DFT-PBEsol gives Pb4SeTe3 (P4/mmm) (-1.5% biaxial strain in the (110) plane) a volume of 31.3 Å³/atom.